First-principles data

Calculations on Mg$_3$Al$_3$N$_5$ [R3m, rhombohedral] with G0W0@r2SCAN yield a minimum direct G0W0 band gap (r2SCAN starting point) of 3.38 eV and a minimum direct gap minus fundamental gap from G0W0 on top of r2SCAN of 0.00 eV.

With r2SCAN+rVV10, we obtain for Hg$_3$(BH$_4$)$_2$Te$_2$ [I2$_1$3, cubic] (remark: with spin-orbit coupling) an energy relative to the most stable decomposition products of 113 meV atom⁻¹.